Computed values

Y2PdPt in P21/m by r2SCAN → ratio of absorption cross-section to particle volume for a small sphere suspended in water at wavelengths of 400 to 700 nm 19 μm²/μm³, ratio of absorption cross-section to particle volume for a small sphere suspended in water at wavelengths of 700 to 1350 nm 6.9 μm²/μm³
Y3Ga8Al3 in Immm by r2SCAN → ratio of absorption cross-section to particle volume for a small sphere suspended in water at wavelengths of 400 to 700 nm 9.9 μm²/μm³, ratio of absorption cross-section to particle volume for a small sphere suspended in water at wavelengths of 700 to 1350 nm 3.1 μm²/μm³
Pd3CuBe2 in P4/mmm by r2SCAN → ratio of absorption cross-section to particle volume for a small sphere suspended in water at wavelengths of 400 to 700 nm 19 μm²/μm³, ratio of absorption cross-section to particle volume for a small sphere suspended in water at wavelengths of 700 to 1350 nm 5.1 μm²/μm³
PdCd2In in P63/mmc by r2SCAN → ratio of absorption cross-section to particle volume for a small sphere suspended in water at wavelengths of 400 to 700 nm 13 μm²/μm³, ratio of absorption cross-section to particle volume for a small sphere suspended in water at wavelengths of 700 to 1350 nm 4.7 μm²/μm³
Ba3Pd4Zn4 in I-43m by r2SCAN → ratio of absorption cross-section to particle volume for a small sphere suspended in water at wavelengths of 400 to 700 nm 23 μm²/μm³, ratio of absorption cross-section to particle volume for a small sphere suspended in water at wavelengths of 700 to 1350 nm 7.5 μm²/μm³
LiRu2Ga3 in Cmmm by r2SCAN → ratio of absorption cross-section to particle volume for a small sphere suspended in water at wavelengths of 400 to 700 nm 17 μm²/μm³, ratio of absorption cross-section to particle volume for a small sphere suspended in water at wavelengths of 700 to 1350 nm 7.4 μm²/μm³
Sc5In2 in R-3m by r2SCAN → ratio of absorption cross-section to particle volume for a small sphere suspended in water at wavelengths of 400 to 700 nm 18 μm²/μm³, ratio of absorption cross-section to particle volume for a small sphere suspended in water at wavelengths of 700 to 1350 nm 5.8 μm²/μm³
MgNi2RhB in P4/mmm by r2SCAN → ratio of absorption cross-section to particle volume for a small sphere suspended in water at wavelengths of 400 to 700 nm 21 μm²/μm³, ratio of absorption cross-section to particle volume for a small sphere suspended in water at wavelengths of 700 to 1350 nm 3.0 μm²/μm³
La6Ge3TeS2 in C2/m by r2SCAN+rVV10 → ratio of absorption cross-section to particle volume for a small sphere suspended in water at wavelengths of 400 to 700 nm 14 μm²/μm³, ratio of absorption cross-section to particle volume for a small sphere suspended in water at wavelengths of 700 to 1350 nm 7.5 μm²/μm³
LaAu3Al in P63/mmc by r2SCAN → ratio of absorption cross-section to particle volume for a small sphere suspended in water at wavelengths of 400 to 700 nm 20 μm²/μm³, ratio of absorption cross-section to particle volume for a small sphere suspended in water at wavelengths of 700 to 1350 nm 5.4 μm²/μm³
BaAu6Al in R-3m by r2SCAN → ratio of absorption cross-section to particle volume for a small sphere suspended in water at wavelengths of 400 to 700 nm 21 μm²/μm³, ratio of absorption cross-section to particle volume for a small sphere suspended in water at wavelengths of 700 to 1350 nm 5.7 μm²/μm³
VCr2PtN in P4/mmm by r2SCAN → ratio of absorption cross-section to particle volume for a small sphere suspended in water at wavelengths of 400 to 700 nm 13 μm²/μm³, ratio of absorption cross-section to particle volume for a small sphere suspended in water at wavelengths of 700 to 1350 nm 4.7 μm²/μm³
NiRh5Pt4 in P4/mmm by r2SCAN → ratio of absorption cross-section to particle volume for a small sphere suspended in water at wavelengths of 400 to 700 nm 8.5 μm²/μm³, ratio of absorption cross-section to particle volume for a small sphere suspended in water at wavelengths of 700 to 1350 nm 1.6 μm²/μm³
V3Co3Ga2 in Pn-3m by r2SCAN → ratio of absorption cross-section to particle volume for a small sphere suspended in water at wavelengths of 400 to 700 nm 9.9 μm²/μm³, ratio of absorption cross-section to particle volume for a small sphere suspended in water at wavelengths of 700 to 1350 nm 3.8 μm²/μm³
La2MgGa7 in P-4m2 by r2SCAN → ratio of absorption cross-section to particle volume for a small sphere suspended in water at wavelengths of 400 to 700 nm 11 μm²/μm³, ratio of absorption cross-section to particle volume for a small sphere suspended in water at wavelengths of 700 to 1350 nm 4.5 μm²/μm³
YbSeO4 in Cmcm by r2SCAN → ratio of absorption cross-section to particle volume for a small sphere suspended in water at wavelengths of 400 to 700 nm 1.5 μm²/μm³, ratio of absorption cross-section to particle volume for a small sphere suspended in water at wavelengths of 700 to 1350 nm 12 μm²/μm³
ScAgGa2 in Pnma by r2SCAN → ratio of absorption cross-section to particle volume for a small sphere suspended in water at wavelengths of 400 to 700 nm 11 μm²/μm³, ratio of absorption cross-section to particle volume for a small sphere suspended in water at wavelengths of 700 to 1350 nm 3.2 μm²/μm³
HfZrZn2Al in Amm2 by r2SCAN → ratio of absorption cross-section to particle volume for a small sphere suspended in water at wavelengths of 400 to 700 nm 15 μm²/μm³, ratio of absorption cross-section to particle volume for a small sphere suspended in water at wavelengths of 700 to 1350 nm 5.3 μm²/μm³
Ca2Au3Zn in Cm by r2SCAN → ratio of absorption cross-section to particle volume for a small sphere suspended in water at wavelengths of 400 to 700 nm 23 μm²/μm³, ratio of absorption cross-section to particle volume for a small sphere suspended in water at wavelengths of 700 to 1350 nm 8.1 μm²/μm³
La2Pd5Al3 in Ibam by r2SCAN → ratio of absorption cross-section to particle volume for a small sphere suspended in water at wavelengths of 400 to 700 nm 22 μm²/μm³, ratio of absorption cross-section to particle volume for a small sphere suspended in water at wavelengths of 700 to 1350 nm 5.4 μm²/μm³
BaPdAgAu in R3m by r2SCAN → ratio of absorption cross-section to particle volume for a small sphere suspended in water at wavelengths of 400 to 700 nm 24 μm²/μm³, ratio of absorption cross-section to particle volume for a small sphere suspended in water at wavelengths of 700 to 1350 nm 8.1 μm²/μm³
RhIr5 in Cmmm by r2SCAN → ratio of absorption cross-section to particle volume for a small sphere suspended in water at wavelengths of 400 to 700 nm 6.7 μm²/μm³, ratio of absorption cross-section to particle volume for a small sphere suspended in water at wavelengths of 700 to 1350 nm 1.8 μm²/μm³
YTiB4 in P6/mmm by r2SCAN → ratio of absorption cross-section to particle volume for a small sphere suspended in water at wavelengths of 400 to 700 nm 14 μm²/μm³, ratio of absorption cross-section to particle volume for a small sphere suspended in water at wavelengths of 700 to 1350 nm 9.0 μm²/μm³
BaPd4As2 in Cmmm by r2SCAN → ratio of absorption cross-section to particle volume for a small sphere suspended in water at wavelengths of 400 to 700 nm 21 μm²/μm³, ratio of absorption cross-section to particle volume for a small sphere suspended in water at wavelengths of 700 to 1350 nm 9.2 μm²/μm³